First-principles data

compound & space group & theory & E_f [eV atom⁻¹] \\
\hline
LuRu2BP & Cmcm, #63 & SCAN+rVV10 & -0.74 \\
BaPbTi2O6 & Amm2, #38 & r²SCAN & -3.02 \\